Computed values

Crystal & Space group & Case & Theory & Remark & Result \\
\hline
MgAu$_3$Cu & C2/c, #15 & Li dopant on a Mg site (LiMg), 1 in every 6 substituted & WC & doubtful: it includes the strain energy of another functional's geometry & substitution energy 0.24 eV \\
AgSnBi & I4mm & (110) surface, 11.9 Å film & HSE06 & - & computed band gap 0.00 eV \\
InSbSe$_3$ & Cmc2$_1$, #36 & freestanding sheet, number of layers: 1 & r2SCAN+D3(BJ) & - & ionization potential 5.35 eV \\
Hf5NbN6 & P-6m2 & neutral Nb vacancy, 48-atom cell & PBEsol & - & density of states within about 0.4 eV of the Fermi level 0.260 states/eV per atom \\
Ti$_3$TaNb & C2/m, #12 & - & r2SCAN+D3(BJ)-ATM & - & density of states within about 0.2 eV of the Fermi level 1.279 states/eV per atom \\
Cd$_6$STe$_5$ & P3m1, #156 & Ag dopant on a Cd site (AgCd) (site 4 of 6), 1 in every 18 substituted & PBEsol & doubtful & net spin moment of the cell 0.476 μB; largest spin moment on one atom 0.048 μB \\
NiCu & R$\bar{3}$m, #166 & (10$\bar{1}$1) face, d$_{slab}$ = 8.5 Å & r2SCAN+rVV10 & - & computed band gap 0.00 eV \\
L10 CoNi & - & (110) face, d$_{slab}$ = 6.9 Å & rMGGAC & doubtful: the run may have ended in a false, metastable or unconverged electronic or spin state & density of states within about 0.2 eV of the Fermi level 0.896 states/eV per atom; spin polarisation near the Fermi level -73.03 %; largest spin moment on one atom 2.141 μB \\